Na2NbO6As in C2/c, No. 15; r²SCAN; voltage for the loosest Na atom 5.32 V; volume that the loosest Na atom takes up -7.8 Å³; binding energy of the loosest Na atom 5.32 eV; change of the cell's net moment with one Na atom removed 1 μB; voltage at which the first Na leaves 5.32 V